Calculated properties

Compound  Space group  Case  Method  Result
CaFe4Sb12 skutterudite  -  Si_{Sb} center, 1 in 24  GGA-PBEsol  electronic density of states near the Fermi level (within about 0.4 eV) 0.712 states/eV per atom; spin polarisation near the Fermi level -46.31 %; total magnetic moment per cell 4.777 μ_B; maximum atom-resolved spin moment 0.687 μ_B
tetragonal Sc4CNO2  I4/mmm  (100) slab, 6.7 Å film  GGA-PBEsol  surface energy γ 1.27 J/m^2